Simulation summary

Y3ScSi6N8O6 in Cm (-1% uniaxial strain parallel to [100]) was studied in GGA-PBEsol, where its lattice constant a equals 10.52 Å, its lattice constant b equals 10.73 Å, its lattice constant c equals 4.854 Å, its density equals 4.170 g/cm³, its mean distance to the nearest neighbour equals 1.781 Å and its shortest distance from Y to its first shell of neighbours equals 2.321 Å. Ti2CrN3 in Immm was studied in GGA-PBEsol, where its net moment equals 0.3 μB per atom. YSc2N3 in P4/mmm (-1.5% biaxial strain in the (100) plane) was studied in PET-MAD-S 1.6 (machine-learned potential), where its volume equals 12 Å³ per atom. Within MACE-MPA-0 (machine-learned potential), CaMgAsI in Pmm2 is found to have an energy of formation of -1.0 eV per atom. ordered Mo0.5W0.5O3 in P4mm ((001) in-plane biaxial strain of +2.25%, no out-of-plane cell relaxation) was studied in HSE06@PBE, where its calculated band gap equals 1.7 eV. Within r²SCAN, Ti3V3C2N4 in C2/m (+2.4% biaxial strain in the (001) plane) is found to have a density of states within about 0.4 eV of the Fermi level of 0.493 states/eV per atom, an energy relative to the unstrained cell of 18.72 meV/atom and a mean in-plane stress, positive in tension of 12.99 GPa. TiHfCN in P4/mmm (-1.6% uniaxial strain along [001]) was studied in GGA-PBEsol, where its lattice constant a equals 3.161 Å, its lattice constant c equals 4.300 Å, its density equals 9.757 g/cm³, its mean distance to the nearest neighbour equals 2.150 Å, its shortest distance from Hf to its first shell of neighbours equals 2.150 Å and its longest distance from Hf to its first shell of neighbours equals 2.235 Å. Within GW (G0W0 from LDA), cubic perovskite barium titanium oxide is found to have a calculated band gap of 3.2 eV. As measured, it has a band gap of 3.41 eV (thermal gap from high-temperature equilibrium conductivity (above 600 C), conductivity minimum vs PO2). Within LDA, HgGeNP in P-6m2 (remark: doubtful: the k-mesh, or the interpolation on it, may be too coarse) is found to have a density of states within about 0.2 eV of the Fermi level of 0.859 states/eV per atom and a mean Fermi velocity of 3.184 10⁵ m/s. Within GGA-PBE, L10 iron palladium is found to have a Drude plasma energy (along c) of 6.292 eV, a resistivity times mean free path, ρλ (mean over directions) of 8.066 10⁻¹⁶ Ω m², a resistivity times mean free path, ρλ (in the basal plane) of 7.604 10⁻¹⁶ Ω m² and a resistivity times mean free path, ρλ (along c) of 9.181 10⁻¹⁶ Ω m². Within SCAN, PdNiAuZn in P4222 (remark: doubtful: it includes the strain energy of another functional's geometry) is found to have an energy of formation of -0.2 eV per atom. Within MACE-MPA-0 (machine-learned potential), YGa4BN6 in P3m1 is found to have an energy of formation of -0.5 eV per atom. Within GGA-PBE, a two-dimensional crystal of Ga4TeSeS2 (remark: without LO-TO splitting) is found to have a top optical phonon of 319 cm⁻¹. Zn5HgTe6 in P3m1 was studied in GGA-PBE, where its volume equals 31 Å³ per atom. SrFePt in Imma was studied in PET-OMat-S (machine-learned potential) (remark: without LO-TO splitting), where its top optical phonon equals 185 cm⁻¹. InYAl2N4 in Pmm2 was studied in PBE0, where its calculated smallest direct gap equals 2.223 eV.